Relaxed structures from a DFT study of atomic Cl adsorbed on Al/Ir-terminated IrAl(110) precovered with 7.8 Cl per nm²

They can include metastable forms and reference structures, such as a clean host or a free molecule. Learned potentials proposed many of the starting structures, and made any amorphous part.

A slab (Al32Cl9Ir32), relaxed in rev-vdW-DF2 with the first 32 atoms held:
73
Lattice="10.4141 0 0 -3.4714 9.8185 0 0 0 22.5" pbc="T T F"
Ir 0.868 1.227 6
Al 3.471 1.227 6
Ir 6.075 1.227 6
Al 8.678 1.227 6
Al 0 3.682 6
Ir 2.603 3.682 6
Al 5.207 3.682 6
Ir 7.81 3.682 6
Ir -0.868 6.136 6
Al 1.736 6.136 6
Ir 4.339 6.136 6
Al 6.943 6.136 6
Al -1.736 8.591 6
Ir 0.868 8.591 6
Al 3.471 8.591 6
Ir 6.075 8.591 6
Al 0 0 8.126
Ir 2.603 0 8.126
Al 5.207 0 8.126
Ir 7.81 0 8.126
Ir -0.868 2.455 8.126
Al 1.736 2.455 8.126
Ir 4.339 2.455 8.126
Al 6.943 2.455 8.126
Al -1.736 4.909 8.126
Ir 0.868 4.909 8.126
Al 3.471 4.909 8.126
Ir 6.075 4.909 8.126
Ir -2.603 7.364 8.126
Al 0 7.364 8.126
Ir 2.603 7.364 8.126
Al 5.207 7.364 8.126
Ir 0.86 1.233 10.226
Al 3.48 1.23 10.225
Ir 6.083 1.234 10.207
Al 8.679 1.229 10.25
Al -0.001 3.681 10.25
Ir 2.599 3.679 10.227
Al 5.185 3.687 10.246
Ir -0.872 6.127 10.206
Al 1.718 6.144 10.233
Al 6.931 6.155 10.247
Al -1.736 8.581 10.225
Ir 0.857 8.599 10.189
Al 3.459 8.605 10.233
Ir 6.077 8.596 10.227
Ir 7.767 3.712 10.274
Ir 4.33 6.143 10.25
Ir 7.659 0.08 12.243
Ir 4.24 2.506 12.23
Ir 0.741 5.027 12.244
Ir 2.602 7.365 12.222
Ir 7.729 7.44 12.231
Ir -0.735 9.724 12.185
Ir -0.83 2.427 12.269
Ir 5.988 4.97 12.292
Al 6.911 2.44 12.467
Al -1.732 4.944 12.467
Al 0.008 0.024 12.61
Al 1.716 2.439 12.611
Al 3.334 4.865 12.552
Al 5.202 7.508 12.552
Al 5.186 0.03 12.829
Al -0.036 7.374 12.835
Cl 7.228 4.095 14.219
Cl 1.726 0.62 14.339
Cl 4.691 5.886 14.316
Cl 1.793 4.292 14.388
Cl 5.228 9.149 14.388
Cl 4.947 1.682 14.506
Cl -1.677 7.05 14.509
Cl 1.761 7.955 14.544
Cl -0.82 2.418 14.667

A slab (Al32Cl9Ir32), relaxed in rev-vdW-DF2 with the first 32 atoms held:
73
Lattice="10.4141 0 0 -3.4714 9.8185 0 0 0 22.5" pbc="T T F"
Ir 0.868 1.227 6
Al 3.471 1.227 6
Ir 6.075 1.227 6
Al 8.678 1.227 6
Al 0 3.682 6
Ir 2.603 3.682 6
Al 5.207 3.682 6
Ir 7.81 3.682 6
Ir -0.868 6.136 6
Al 1.736 6.136 6
Ir 4.339 6.136 6
Al 6.943 6.136 6
Al -1.736 8.591 6
Ir 0.868 8.591 6
Al 3.471 8.591 6
Ir 6.075 8.591 6
Al 0 0 8.126
Ir 2.603 0 8.126
Al 5.207 0 8.126
Ir 7.81 0 8.126
Ir -0.868 2.455 8.126
Al 1.736 2.455 8.126
Ir 4.339 2.455 8.126
Al 6.943 2.455 8.126
Al -1.736 4.909 8.126
Ir 0.868 4.909 8.126
Al 3.471 4.909 8.126
Ir 6.075 4.909 8.126
Ir -2.603 7.364 8.126
Al 0 7.364 8.126
Ir 2.603 7.364 8.126
Al 5.207 7.364 8.126
Ir 0.876 1.234 10.207
Al 3.472 1.228 10.249
Ir 6.067 1.233 10.226
Al 8.687 1.23 10.225
Al -0.022 3.687 10.246
Ir 7.806 3.679 10.228
Ir 4.335 6.127 10.206
Al 6.925 6.144 10.233
Al 1.723 6.154 10.247
Al -1.747 8.605 10.233
Ir 0.87 8.595 10.227
Al 3.472 8.581 10.225
Ir 6.064 8.599 10.188
Ir 2.56 3.712 10.274
Al 5.206 3.68 10.25
Ir -0.877 6.143 10.25
Ir 2.453 0.079 12.243
Ir 9.447 2.506 12.23
Ir 5.947 5.028 12.244
Ir 2.523 7.438 12.231
Ir 7.809 7.366 12.222
Ir 4.472 9.722 12.185
Ir 4.377 2.426 12.269
Ir 0.781 4.969 12.292
Al 1.705 2.439 12.467
Al 3.475 4.943 12.466
Al 5.217 0.023 12.607
Al 6.923 2.439 12.614
Al 8.54 4.866 12.55
Al -0.004 7.507 12.552
Al 10.394 0.031 12.822
Al 5.171 7.374 12.845
Cl 2.022 4.096 14.218
Cl 6.934 0.621 14.338
Cl -0.517 5.883 14.315
Cl 6.998 4.29 14.387
Cl 0.022 9.146 14.388
Cl -0.256 1.677 14.504
Cl 3.524 7.052 14.512
Cl 6.964 7.947 14.545
Cl 4.386 2.415 14.666

A slab (Al32Cl9Ir32), relaxed in rev-vdW-DF2 with the first 32 atoms held:
73
Lattice="10.4141 0 0 -3.4714 9.8185 0 0 0 22.5" pbc="T T F"
Ir 0.868 1.227 6
Al 3.471 1.227 6
Ir 6.075 1.227 6
Al 8.678 1.227 6
Al 0 3.682 6
Ir 2.603 3.682 6
Al 5.207 3.682 6
Ir 7.81 3.682 6
Ir -0.868 6.136 6
Al 1.736 6.136 6
Ir 4.339 6.136 6
Al 6.943 6.136 6
Al -1.736 8.591 6
Ir 0.868 8.591 6
Al 3.471 8.591 6
Ir 6.075 8.591 6
Al 0 0 8.126
Ir 2.603 0 8.126
Al 5.207 0 8.126
Ir 7.81 0 8.126
Ir -0.868 2.455 8.126
Al 1.736 2.455 8.126
Ir 4.339 2.455 8.126
Al 6.943 2.455 8.126
Al -1.736 4.909 8.126
Ir 0.868 4.909 8.126
Al 3.471 4.909 8.126
Ir 6.075 4.909 8.126
Ir -2.603 7.364 8.126
Al 0 7.364 8.126
Ir 2.603 7.364 8.126
Al 5.207 7.364 8.126
Ir 0.855 1.237 10.187
Al 3.458 1.242 10.233
Ir 6.076 1.233 10.229
Al 8.677 1.217 10.228
Al 0.009 3.687 10.228
Ir 2.611 3.689 10.206
Ir 7.803 3.687 10.227
Ir -0.873 6.134 10.229
Al 1.714 6.143 10.248
Al -1.754 8.599 10.233
Al 3.458 8.61 10.248
Ir 6.07 8.581 10.206
Al 5.208 3.684 10.251
Al 6.941 6.136 10.251
Ir 4.296 6.167 10.274
Ir 0.858 8.598 10.251
Ir 2.598 0.004 12.221
Ir 7.726 0.075 12.233
Ir -0.734 2.36 12.187
Ir 4.184 2.536 12.244
Ir 0.769 4.964 12.233
Ir 7.682 7.484 12.244
Ir 6.113 4.882 12.27
Ir 2.516 7.426 12.295
Al 3.437 4.894 12.467
Al 5.21 7.401 12.467
Al 5.197 0.144 12.555
Al 6.948 2.478 12.609
Al 8.658 4.896 12.608
Al -0.139 7.325 12.556
Al 10.376 0.012 12.837
Al 1.712 2.486 12.834
Cl 3.758 6.547 14.218
Cl 8.667 3.076 14.336
Cl 1.226 8.338 14.321
Cl 5.222 1.787 14.39
Cl -1.68 6.754 14.39
Cl 1.759 0.595 14.549
Cl 1.475 4.144 14.511
Cl 5.262 9.502 14.512
Cl 6.124 4.874 14.667

A slab (Al32Cl9Ir32), relaxed in rev-vdW-DF2 with the first 32 atoms held:
73
Lattice="10.4141 0 0 -3.4714 9.8185 0 0 0 22.5" pbc="T T F"
Ir 0.868 1.227 6
Al 3.471 1.227 6
Ir 6.075 1.227 6
Al 8.678 1.227 6
Al 0 3.682 6
Ir 2.603 3.682 6
Al 5.207 3.682 6
Ir 7.81 3.682 6
Ir -0.868 6.136 6
Al 1.736 6.136 6
Ir 4.339 6.136 6
Al 6.943 6.136 6
Al -1.736 8.591 6
Ir 0.868 8.591 6
Al 3.471 8.591 6
Ir 6.075 8.591 6
Al 0 0 8.126
Ir 2.603 0 8.126
Al 5.207 0 8.126
Ir 7.81 0 8.126
Ir -0.868 2.455 8.126
Al 1.736 2.455 8.126
Ir 4.339 2.455 8.126
Al 6.943 2.455 8.126
Al -1.736 4.909 8.126
Ir 0.868 4.909 8.126
Al 3.471 4.909 8.126
Ir 6.075 4.909 8.126
Ir -2.603 7.364 8.126
Al 0 7.364 8.126
Ir 2.603 7.364 8.126
Al 5.207 7.364 8.126
Ir 0.883 1.231 10.237
Al 3.478 1.227 10.244
Ir 6.078 1.215 10.206
Al 8.671 1.23 10.244
Al -0.007 3.682 10.244
Ir 2.589 3.678 10.237
Al 5.214 3.679 10.244
Ir 7.807 3.693 10.206
Ir -0.866 6.146 10.244
Ir 4.344 6.119 10.186
Al 6.923 6.156 10.247
Ir 0.866 8.582 10.245
Al 3.491 8.571 10.247
Ir 6.07 8.609 10.186
Al 1.742 6.132 10.252
Al -1.741 8.595 10.251
Ir 4.5 2.358 12.22
Ir 9.384 2.551 12.22
Ir 5.983 4.982 12.241
Ir 2.768 7.252 12.231
Ir 7.647 7.475 12.23
Ir 4.431 9.746 12.241
Ir 2.61 0.01 12.27
Ir 0.862 4.899 12.27
Al 1.735 2.454 12.542
Al 8.639 4.953 12.52
Al 1.777 9.775 12.521
Al 0.007 0.051 12.559
Al 3.464 4.857 12.559
Al 0.001 7.364 12.583
Al 6.942 2.455 12.895
Al 5.207 7.364 13.105
Cl -0.004 1.702 14.306
Cl 3.477 3.205 14.307
Cl -1.655 6.677 14.268
Cl 1.657 8.048 14.269
Cl 7.155 0.75 14.486
Cl 6.728 4.16 14.487
Cl 2.617 0.026 14.65
Cl 0.857 4.881 14.65
Cl 5.207 7.364 15.259

A slab (Al32Cl8Ir32), relaxed in rev-vdW-DF2 with the first 32 atoms held:
72
Lattice="10.4141 0 0 -3.4714 9.8185 0 0 0 22.5" pbc="T T F"
Ir 0.868 1.227 6
Al 3.471 1.227 6
Ir 6.075 1.227 6
Al 8.678 1.227 6
Al 0 3.682 6
Ir 2.603 3.682 6
Al 5.207 3.682 6
Ir 7.81 3.682 6
Ir -0.868 6.136 6
Al 1.736 6.136 6
Ir 4.339 6.136 6
Al 6.943 6.136 6
Al -1.736 8.591 6
Ir 0.868 8.591 6
Al 3.471 8.591 6
Ir 6.075 8.591 6
Al 0 0 8.126
Ir 2.603 0 8.126
Al 5.207 0 8.126
Ir 7.81 0 8.126
Ir -0.868 2.455 8.126
Al 1.736 2.455 8.126
Ir 4.339 2.455 8.126
Al 6.943 2.455 8.126
Al -1.736 4.909 8.126
Ir 0.868 4.909 8.126
Al 3.471 4.909 8.126
Ir 6.075 4.909 8.126
Ir -2.603 7.364 8.126
Al 0 7.364 8.126
Ir 2.603 7.364 8.126
Al 5.207 7.364 8.126
Ir 0.877 1.229 10.242
Al 3.477 1.228 10.248
Ir 6.079 1.216 10.205
Al 8.668 1.237 10.246
Al -0.006 3.681 10.248
Ir 2.594 3.68 10.242
Al 5.218 3.672 10.246
Ir 7.806 3.693 10.205
Ir -0.866 6.147 10.243
Ir 4.347 6.122 10.197
Al 6.944 6.142 10.25
Ir 0.866 8.581 10.242
Al 3.47 8.586 10.25
Ir 6.067 8.606 10.197
Al 1.737 6.13 10.252
Al -1.737 8.597 10.252
Ir 4.512 2.359 12.231
Ir 9.373 2.55 12.231
Ir 2.61 0.006 12.275
Ir 0.861 4.903 12.275
Ir 6.001 4.952 12.261
Ir 2.733 7.258 12.251
Ir 7.681 7.47 12.251
Ir 4.413 9.776 12.261
Al 1.736 2.455 12.544
Al 8.658 4.946 12.512
Al 5.207 7.364 12.502
Al 1.755 9.781 12.513
Al 0.015 0.061 12.56
Al 3.457 4.848 12.56
Al 0 7.364 12.572
Al 6.943 2.455 12.95
Cl 0.012 1.718 14.312
Cl 3.459 3.191 14.312
Cl -1.669 6.664 14.294
Cl 1.669 8.064 14.294
Cl 7.223 0.741 14.541
Cl 6.662 4.168 14.542
Cl 2.615 0.017 14.665
Cl 0.857 4.892 14.665
